According to r²SCAN, interstitial H near the HfO$_2$/GaN(0001) interface (4.6 Å into amorphous HfO$_2$ from interface 2, N face (000$\bar{1}$) of GaN against HfO$_2$, bonded to 1 O at charge +1 and to 3 Hf at charge -1) (remark: one site in one model; a metastable level in HSE06; the H stays a proton, with its electrons on the stack's own atoms; the same calculation in HSE06 missed its lab check) has a transition level above valence band of GaN (0/-1) of 0.97 eV. At the DD-PBE0 on HSE06 geometries level, a Cd-for-Sn substitution in rutile SnO$_2$ [P4$_2$/mnm] (charge +1, spin 3/2, about C1 symmetry, nucleus: Sn with 6 O at 2.05 to 2.07 Å, 3.77 Å from the atom with the most spin, mean of 2 alike) shows a net spin on the atom (in its Voronoi cell) of -0.002 electrons. At the binary-encounter-Bethe (BEB) theory on G0W0 levels//ωB97X-D3(BJ) level, gaseous SOI2 (name: diiodooxosulfur) (remark: not checked against measurements) shows a total electron-impact ionization cross section at 10 eV of 0.0662 Å², a total electron-impact ionization cross section at 12 eV of 1.43 Å², a total electron-impact ionization cross section at 15 eV of 3.94 Å², a total electron-impact ionization cross section at 20 eV of 7.58 Å², a total electron-impact ionization cross section at 30 eV of 12.1 Å² and a total electron-impact ionization cross section at 50 eV of 15.1 Å². At the rev-vdW-DF2 level, the reaction Rh(CH3C(O)CHC(CH2)O)(acac)2* → Rh(acac)2* + CH3C(O)CHC(CH2)O* on Rh(100) (acac: acetylacetonate) (remark: this method puts whole depositions too far uphill) shows a reaction energy (each species adsorbed separately) of -0.27 eV. At the harmonic transition-state theory on r2SCAN+rVV10//rev-vdW-DF2 level, the reaction Zr(MeCp)(CH3)* → Zr(MeCp)* + CH3* on Si-terminated ZrSi2(021) (axes c < a < b) (remark: the same calculation in rev-vdW-DF2 missed its lab check on barriers) shows a log10 of the forward rate constant in s⁻¹ (200 °C) of 10.7, a log10 of the forward rate constant in s⁻¹ (300 °C) of 11.1, a log10 of the forward rate constant in s⁻¹ (400 °C) of 11.4 and a log10 of the backward rate constant in s⁻¹ (300 °C, per site at unit coverages) of 0.1. At the transition-state theory on r2SCAN+rVV10 with PBEsol's prefactor level, a single cobalt adatom on the (111) surface of copper whose outermost layer is 25 at.% cobalt (remark: not checked against measurements; the added element's arrangement is assumed; the prefactor is assumed, and may be tenfold off) shows a rate per path of exchange with a surface atom (25 °C) of 1.6e-13 s⁻¹, a rate per path of exchange with a surface atom (100 °C) of 1.7e-08 s⁻¹, a rate per path of exchange with a surface atom (250 °C) of 0.010 s⁻¹ and a rate per path of exchange with a surface atom (400 °C) of 16 s⁻¹. According to r²SCAN, the complex formed by a Si-for-Zn substitution and a Li-for-Zn substitution in zincite (ZnO) (charge +1, Cs symmetry, local vibrational mode: the 8th highest of 8 found about its light atoms, in a phonon gap) (remark: further local modes may be missing) has a share of the mode's kinetic energy (on an O 1.64 Å from the defect's Si) of 0.32, a share of the mode's kinetic energy (on an O 1.66 Å from the defect's Si) of 0.31, a share of the mode's kinetic energy (on an O 1.67 Å from the defect's Si, the higher in share of 2 such) of 0.09, a share of the mode's kinetic energy (on the defect's Li) of 0.09, a share of the mode's kinetic energy (on an O 1.67 Å from the defect's Si, the lower in share of 2 such) of 0.03 and a share of the mode's kinetic energy (on the defect's Si) of 0.02. According to ωB97M-V/C-PCM//B3LYP-D4, the aqueous oxidation of the Si-H bond of SiH(SiH3)2-H (a cluster model of silicon) by H2O2 (no further explicit waters, etchant at 1 mol/L, one-step oxidation) (remark: this method missed its lab check; the change with temperature is unreliable) has a log10 of the Eyring rate per bond in s⁻¹ (80 °C, 1 mol/L of etchant) of -14.4. According to r²SCAN, heavily doped BAs (F-43m) with 1.56% substitution of As by Te ([Te] = 5.7×10²⁰ cm⁻³) (neutral dopants arranged periodically, fixed undoped r2SCAN cell, without spin-orbit interaction) (remark: the same calculation in HSE06 missed its lab check) has an optical effective mass (undoped host with as many electrons in rigid bands) of 0.330 m_e and a unscreened plasma energy (undoped host with as many electrons in rigid bands) of 1.54 eV. According to r²SCAN, the 36 Ga atoms in a-GaZnO (Ga:Zn = 1:1) (pristine, quenched model 3) (remark: such values missed their lab check; a learned potential made the glass) has a mean size of the quadrupole coupling C_Q of ⁷¹Ga (over all) of 16.5 MHz, a mean size of the quadrupole coupling C_Q of ⁷¹Ga (over the 28 bonded to 4 O) of 15.6 MHz and a mean size of the quadrupole coupling C_Q of ⁷¹Ga (over the 8 bonded to 5 O) of 19.6 MHz. According to PBEsol on HSE06 geometries, N on O's site next to Sc on Zr's site in monoclinic ZrO2 [P21/c] (charge +1, spin 1/2, on the O site with 3 Zr at a mean 2.09 Å, about C1 symmetry, nucleus: N with 1 O at 1.38 Å, 1 Sc at 2.13 Å and 1 Zr at 2.25 Å, part of the defect and with the most spin) has an isotropic ¹⁴N hyperfine coupling a of 20.3 MHz, an axial ¹⁴N hyperfine coupling b (A∥ = a + 2b) of 35.7 MHz, a quadrupole coupling eQVzz/h of ¹⁴N of -6.68 MHz and a net spin on the atom (in its Voronoi cell) of 0.712 electrons. At the ωB97M-V/SMD//B3LYP-D4 level, the aqueous oxidation of the Si-Si bond of SiF2-Si on an edge of a ten-atom cage cut from silicon and capped with H, as on a (100) face (a cluster model of silicon) by H2O2 with NH3 (3 further explicit waters, etchant at 1 mol/L, its parts already together, multistep oxidation) (remark: this method missed its lab check) shows a Gibbs energy barrier at 25 °C (largest rise from the reactants or any minimum reached first) of 29.7 kJ/mol and a log10 of the Eyring rate per bond in s⁻¹ (25 °C, 1 mol/L of preassociated etchant) of 7.6. According to HISS, interstitial H near the interface of HfSiO4 on Si(001) (3.7 Å into the Si from interface 1, the upper (001) face of Si against HfSiO4, bonded to 2 Si at charge +1, bonded to 1 Si at charge -1, Fermi level at the VBM of Si, against H2 molecules) (remark: one site in one model; not checked against measurements) has a formation energy (charge 0) of 1.57 eV. According to HSE06 on r2SCAN geometries, R3m-phase InGaZnO$_4$ doped on the Zn site at Sb/(Sb + Zn) = 11.1 at.% (1.4×10²¹ Sb atoms/cm³) (Ga/Zn layer-ordered crystal, periodic neutral dopants on C$_s$ sites, pristine r2SCAN cell, no SOC) (remark: this method missed its lab check; another form is close in energy, and other methods may prefer it) has a rise of the absorption edge (undoped host with as many electrons in rigid bands) of 1.341 eV, an optical effective mass (undoped host with as many electrons in rigid bands) of 0.455 m_e and a unscreened plasma energy (undoped host with as many electrons in rigid bands) of 2.03 eV. According to r²SCAN, a Hf atom (bonded to 6 O at 2.05 to 2.42 Å and 1 N at 2.10 Å; bonded to the added N; 3.0 Å into the amorphous HfO2 from the electrode's outer plane) at N on O's site (1.3 Å outside the electrode's outer plane) in a stack of W(110)/a-HfO$_2$/W(110) stack with 6.2 extra O atoms per nm² (remark: one small model of the interface; the stack has a lower, rebuilt form) has a Bader charge of Hf (ground state) of 2.57 e and a gain of electrons on the atom with a core hole (in the bands within about 1 eV of the Fermi level) of 0.57. According to ωB97X-D3(BJ), the gas-phase reaction Hf(CH3O)3Cp + SiH3NHSiH3 → Hf(N(SiH3)2)(CH3O)3 + CpH (second reactant: a molecular model of an imide bridge; surface modeled: silicon nitride) has a reaction entropy at 298 K and 1 bar of 15.1 J/(mol K).